{"compound": "clean W(110) surface", "system": "tetrakis(ethylmethylamido)hafnium adsorbed on a full inhibitor layer of bis(dimethylamino)dimethylsilane (bound by SiMe2(NMe2)2 → SiC4H12N* + C2H6N*; 1.3 per nm²), less one molecule per cell,, 1.48 nm² cell", "method": "transition-state theory on rev-vdW-DF2//r2SCAN+rVV10", "remark": "not checked against measurements; with estimated vibrations", "molecular desorption activation energy from the local Arrhenius slope at 250 °C [eV]": 1.83, "log10 k_des (k_des in s⁻¹) for desorption of the intact molecule at 150 °C": 2.3, "log10 k_des (k_des in s⁻¹) for desorption of the intact molecule at 250 °C": 6.5, "log10 k_des (k_des in s⁻¹) for desorption of the intact molecule at 350 °C": 9.3}
{"compound": "amorphous MoO3 surface bearing 4.1 OH groups per square nanometer, a model of the native oxide on Mo metal", "system": "HfCl4 adsorbed on a full inhibitor layer of butylphosphonic acid (bound by BuPO3H2 + OH* → PC4H10O3* + H2O; 3.4 per nm²), 1.46 nm² cell", "method": "transition-state theory on HSE06-D3(BJ)//r2SCAN+rVV10", "remark": "not checked against measurements; a structure isn't fully relaxed; one patch of a glass that a learned potential made; with estimated vibrations", "molecular desorption activation energy from the local Arrhenius slope at 250 °C [eV]": 1.29, "log10 k_des (k_des in s⁻¹) for desorption of the intact molecule at 150 °C": 2.4, "log10 k_des (k_des in s⁻¹) for desorption of the intact molecule at 250 °C": 5.3, "log10 k_des (k_des in s⁻¹) for desorption of the intact molecule at 350 °C": 7.3}
{"compound": "clean Mo(110) surface", "system": "tetrakis(dimethylamido)zirconium adsorbed, 1.12 nm² cell", "method": "transition-state theory on r2SCAN+rVV10", "remark": "crowded by its periodic images", "molecular desorption activation energy from the local Arrhenius slope at 250 °C [eV]": 3.86, "log10 of the pre-exponential factor for molecular desorption in s⁻¹ at 250 °C": 23.5, "log10 k_des (k_des in s⁻¹) for desorption of the intact molecule at 150 °C": -22.5, "log10 k_des (k_des in s⁻¹) for desorption of the intact molecule at 250 °C": -13.7, "log10 k_des (k_des in s⁻¹) for desorption of the intact molecule at 350 °C": -7.8, "log10 k_des (k_des in s⁻¹) for desorption of the intact molecule at 450 °C": -3.5}
{"compound": "amorphous Al2O3 film surface with an areal OH density of 7.2/nm²", "system": "(3-aminopropyl)triethoxysilane adsorbed, 1.11 nm² cell", "method": "transition-state theory on ωB97M-V//r2SCAN+rVV10", "remark": "not checked against measurements; crowded by its periodic images; one patch of a glass that a learned potential made; the slab has a lower form", "molecular desorption activation energy from the local Arrhenius slope at 250 °C [eV]": 2.26, "log10 k_des (k_des in s⁻¹) for desorption of the intact molecule at 150 °C": -5.6, "log10 k_des (k_des in s⁻¹) for desorption of the intact molecule at 250 °C": -0.5, "log10 k_des (k_des in s⁻¹) for desorption of the intact molecule at 350 °C": 3.0, "log10 k_des (k_des in s⁻¹) for desorption of the intact molecule at 450 °C": 5.5}
{"compound": "amorphous SiO2 with 4.1 OH per nm²", "system": "hexamethyldisilazane adsorbed, 1.45 nm² cell", "method": "transition-state theory on ωB97M-V//r2SCAN+rVV10", "remark": "not checked against measurements; one patch of a glass that a learned potential made; the reference surface relaxed to a lower form; the slab has a lower form", "molecular desorption activation energy from the local Arrhenius slope at 250 °C [eV]": 1.00, "log10 k_des (k_des in s⁻¹) for desorption of the intact molecule at 150 °C": 6.9, "log10 k_des (k_des in s⁻¹) for desorption of the intact molecule at 250 °C": 9.2, "log10 k_des (k_des in s⁻¹) for desorption of the intact molecule at 350 °C": 10.7, "log10 k_des (k_des in s⁻¹) for desorption of the intact molecule at 450 °C": 11.8}
{"compound": "bare TiN(100)", "system": "bis(cyclopentadienyl)ruthenium adsorbed on a full inhibitor layer of bis(dimethylamino)dimethylsilane (bound by SiMe2(NMe2)2 → SiC4H12N* + C2H6N*; 1.1 per nm²), 1.78 nm² cell", "method": "transition-state theory on optB88-vdW//r2SCAN+rVV10", "remark": "not checked against measurements; its electronic state is in doubt; with estimated vibrations", "molecular desorption activation energy from the local Arrhenius slope at 250 °C [eV]": 0.62, "log10 k_des (k_des in s⁻¹) for desorption of the intact molecule at 150 °C": 8.9, "log10 k_des (k_des in s⁻¹) for desorption of the intact molecule at 250 °C": 10.3, "log10 k_des (k_des in s⁻¹) for desorption of the intact molecule at 350 °C": 11.3}
{"compound": "non-crystalline Si3N4 with 4.3 surface NH2 and 4.3 surface NH per square nanometer", "system": "RuO4 adsorbed on a full inhibitor layer of 2,2,6,6-tetramethyl-3,5-heptanedione (enol) (bound by Hthd + NH2* → C11H19O2* + NH3; 1.7 per nm²), 1.16 nm² cell", "method": "transition-state theory on HSE06-D3(BJ)//r2SCAN+rVV10", "remark": "not checked against measurements; its electronic state is in doubt; one patch of a glass that a learned potential made; the slab has a lower form; with estimated vibrations", "molecular desorption activation energy from the local Arrhenius slope at 250 °C [eV]": 0.27, "log10 k_des (k_des in s⁻¹) for desorption of the intact molecule at 150 °C": 12.2, "log10 k_des (k_des in s⁻¹) for desorption of the intact molecule at 250 °C": 12.8}
{"compound": "monoclinic HfO2(001) (aminated, bridging NH2: 3.8 nm⁻², bridging OH: 3.8 nm⁻²)", "system": "(dimethylamino)trimethylsilane adsorbed, 1.06 nm² cell", "method": "transition-state theory on HSE06-D3(BJ)//r2SCAN+rVV10", "remark": "not checked against measurements; the slab has a lower form", "molecular desorption activation energy from the local Arrhenius slope at 250 °C [eV]": 0.75, "log10 k_des (k_des in s⁻¹) for desorption of the intact molecule at 150 °C": 8.5, "log10 k_des (k_des in s⁻¹) for desorption of the intact molecule at 250 °C": 10.2, "log10 k_des (k_des in s⁻¹) for desorption of the intact molecule at 350 °C": 11.3, "log10 k_des (k_des in s⁻¹) for desorption of the intact molecule at 450 °C": 12.2}
{"compound": "clean Ru(0001) surface", "system": "HfCl4 adsorbed on a full inhibitor layer of diethyl disulfide (bound by Et2S2 → 2 C2H5S*; 2.5 per nm²), less one molecule per cell,, 1.57 nm² cell", "method": "transition-state theory on rev-vdW-DF2//r2SCAN+rVV10", "remark": "not checked against measurements; with estimated vibrations", "molecular desorption activation energy from the local Arrhenius slope at 250 °C [eV]": 2.58, "log10 k_des (k_des in s⁻¹) for desorption of the intact molecule at 150 °C": -13.1, "log10 k_des (k_des in s⁻¹) for desorption of the intact molecule at 250 °C": -7.3, "log10 k_des (k_des in s⁻¹) for desorption of the intact molecule at 350 °C": -3.3}
{"compound": "amorphous Ta2O5 film surface with an areal OH density of 4.7/nm²", "system": "HfCl4 adsorbed on a full inhibitor layer of trimethoxy(propyl)silane (bound by Si(nPr)(OMe)3 + H* → SiC5H13O2* + CH4O; 1.6 per nm²), less one molecule per cell,, 1.27 nm² cell", "method": "transition-state theory on r2SCAN+rVV10", "remark": "not checked against measurements; one patch of a glass that a learned potential made; the slab has a lower form; with estimated vibrations", "molecular desorption activation energy from the local Arrhenius slope at 250 °C [eV]": 1.83, "log10 of the pre-exponential factor for molecular desorption in s⁻¹ at 250 °C": 18.7, "log10 k_des (k_des in s⁻¹) for desorption of the intact molecule at 150 °C": -3.1, "log10 k_des (k_des in s⁻¹) for desorption of the intact molecule at 250 °C": 1.1, "log10 k_des (k_des in s⁻¹) for desorption of the intact molecule at 350 °C": 3.9}
{"compound": "amorphous TiO2 with 4.1 OH per nm²", "system": "tricarbonyl(1,3-cyclohexadiene)ruthenium adsorbed, 1.46 nm² cell", "method": "transition-state theory on HSE06-D3(BJ)//r2SCAN+rVV10", "remark": "not checked against measurements; one patch of a glass that a learned potential made", "molecular desorption activation energy from the local Arrhenius slope at 250 °C [eV]": 1.01, "log10 k_des (k_des in s⁻¹) for desorption of the intact molecule at 150 °C": 6.0, "log10 k_des (k_des in s⁻¹) for desorption of the intact molecule at 250 °C": 8.4, "log10 k_des (k_des in s⁻¹) for desorption of the intact molecule at 350 °C": 9.9, "log10 k_des (k_des in s⁻¹) for desorption of the intact molecule at 450 °C": 11.0}
{"compound": "bare Cu(111)", "system": "acetic acid adsorbed, 0.88 nm² cell", "method": "transition-state theory on rev-vdW-DF2//r2SCAN+rVV10", "remark": "this method missed its lab check on desorption", "molecular desorption activation energy from the local Arrhenius slope at 250 °C [eV]": 0.39, "log10 k_des (k_des in s⁻¹) for desorption of the intact molecule at 150 °C": 11.4, "log10 k_des (k_des in s⁻¹) for desorption of the intact molecule at 250 °C": 12.3, "log10 k_des (k_des in s⁻¹) for desorption of the intact molecule at 350 °C": 12.9}
{"compound": "hydroxylated m-ZrO2(-111), bridging OH coverage 4.5 nm⁻²", "system": "Hf(NO3)4 adsorbed, 1.33 nm² cell", "method": "transition-state theory on optB88-vdW//r2SCAN+rVV10", "remark": "not checked against measurements; includes a rearrangement of the surface; the adsorbed molecule has a nearly broken bond", "molecular desorption activation energy from the local Arrhenius slope at 250 °C [eV]": 3.38, "log10 k_des (k_des in s⁻¹) for desorption of the intact molecule at 150 °C": -20.4, "log10 k_des (k_des in s⁻¹) for desorption of the intact molecule at 250 °C": -12.7, "log10 k_des (k_des in s⁻¹) for desorption of the intact molecule at 350 °C": -7.5, "log10 k_des (k_des in s⁻¹) for desorption of the intact molecule at 450 °C": -3.7}